Computed values

Sc₃InAl₂N₆ [#38] was studied in PBEsol, where its average electron effective mass equals 0.33 mₑ.
ZrHfPtSe₆ [#146] was studied in PBE, where its average electron effective mass equals 0.65 mₑ.
ordered Mg₀.₅Zn₀.₅TiO₃ [#146] (biaxially strained by +0.5% in the (0001) plane) was studied in PBE, where its out-of-plane strain ε⊥ for the (0001) orientation equals -0.359 %.
YScH₆O₆ [#174] was studied in LAK, where its average electron effective mass equals 0.64 mₑ.
Pb₂SnNb₃O₉ [#123] was studied in PET-MAD-S 1.6 (machine-learned potential), where its cell volume per atom equals 13.2 Å3/atom.
Within PBE, MgLa₂TiO₆ [#14] (at a pressure of 9 GPa) is found to have an average electron effective mass of 2.00 mₑ.
NiSc2O4 [I4/mmm] was studied in r²SCAN, where its mass density equals 4.663 g/cm³, its average nearest-neighbour interatomic distance equals 1.893 Å, its cell parameter a equals 3.727 Å, its unit cell dimension c equals 10.90 Å and its mean first-shell distance ⟨R⟩ for the Sc site equals 1.915 Å.
Mn4V2O9 [P-3c1] was studied in PBE+U, where its maximum site-projected spin moment equals 4.560 μB.
ordered Ge₀.₃₇₅Si₀.₆₂₅ [#38] (biaxially strained by +4.5% in the (001) plane) was studied in PBEsol, where its energy difference ΔE with respect to the unstrained lattice equals 36.36 meV/atom and its direction-averaged in-plane stress σip (positive for tension) equals 5.864 GPa.
Within SevenNet-l3i5+D3(BJ) (machine-learned potential), LaH2F [P6/mmm] (-3% uniaxial strain along [11-20], other dimensions held) is found to have an energy difference ΔE with respect to the unstrained lattice of 7.101 meV/atom and a uniaxial stress (tension positive) of -4.861 GPa.
Within EAM (force field), Ni₂CuAl₃ [#6] (remark: doubtful: it relaxed to a cell whose proportions differ from the given one's by over 8%) is found to have a G_VRH of 29.63 GPa and a VRH Young's modulus of 79.25 GPa.
Ba2NiB6O12 [R-3] was studied in PBEsol, where its maximum site-projected spin moment equals 1.601 μB.